Computed values

Formula & Symmetry & System & Theory & Conduction-band effective mass [m_e] \\
\hline
ordered Mg0.2Zn0.8O & Imm2 & - & DFT (PBEsol) & 0.18 \\
ordered SnHf0.5Ti0.5O3 & Amm2 & -2.4% uniaxial strain along [001] & revPBE & 0.98 \\
ordered Ba0.5Sr0.5TiO3 & Fm-3m & - & DFT (r2SCAN) & 0.61 \\
ordered Sc0.5Ga0.5N & P3m1 & +2% biaxial strain in the (11-20) plane & DFT (PBE) & 0.20 \\
YSc2InN4 & Pmm2 & -2% biaxial strain in the (001) plane & DFT (r2SCAN) & 0.30 \\
LaSc5Al2O12 & Cm & - & DFT (r2SCAN) & 2.90 \\
Cs3Bi7Se12 & Cm & -1% uniaxial strain along [100] & DFT (PBEsol) & 0.20 \\
Mg2ZnO3 & P-3m1 & +1% uniaxial strain along [0001] & mBJ & 0.40 \\